First-principles data

clean InN(0001) with N adatoms, reaction 2 N (adatoms) → N2(g) (desorption of a group V dimer) at two adatoms in neighbouring hollows (bare N and bare N), not counting the cost of moving one adatom there from the 2×2 pattern, 1.30 nm² cell by r2SCAN+rVV10 (remark: not checked against measurements; a spin crossing wasn't calculated) => activation barrier 1.95 eV, reverse barrier (from the adsorbed products) 4.58 eV
Si(111) with a monolayer of H (one on each outermost Si atom), etch step (*Si)3Si(NH2) + H2O(g) → (*Si)2Si(NH2)(OH) + *SiH (H2O breaking the Si-Si back bond), 1.15 nm² cell by RPBE//r2SCAN+rVV10 (remark: r2SCAN+rVV10 missed its lab check on barriers) => activation barrier (from the adsorbed state) 2.24 eV, transition-state energy (relative to the separated reactants) 2.16 eV, reverse barrier 1.55 eV
GaN(10-10) surface with one OH on every surface Ga atom and one H on every surface N atom, etch step *Ga + *OH + HF(g) + H2O(g) → *Ga-F + H2O(g) + H2O(g) (HF turning OH into H2O, with H2O as the proton's relay), 0.99 nm² cell by r2SCAN+rVV10 (remark: not checked against measurements) => activation barrier (from the adsorbed state) 0.24 eV, transition-state energy (relative to the separated reactants) -1.14 eV, reverse barrier (from the adsorbed products) 0.32 eV, overall barrier (largest rise from any state to a later one, desorption included) 1.21 eV
hydroxylated alpha-Al2O3 (0001) surface with 15.3 bridging OH groups per square nanometre, reaction O-H* + SiHCl3 → O-SiHCl2* + HCl (first ligand exchange), 1.37 nm² cell by ωB97M-V//r2SCAN+rVV10 (remark: r2SCAN+rVV10 missed its lab check on barriers) => activation barrier (from the adsorbed state) 0.54 eV, transition-state energy (relative to the separated reactants) 0.04 eV, overall barrier (largest rise from any state to a later one, desorption included) 0.54 eV